DFT results

Zr3BiN (space group Cmcm), neutral N vacancy by r2SCAN meta-GGA -> total magnetic moment change ΔM upon vacancy formation 0.00 μ_B